CS14 (R-3m, No. 166), P = 3 GPa | BEEF-vdW | softest optical mode frequency at q = 0 (negative if unstable): 33.29 cm⁻¹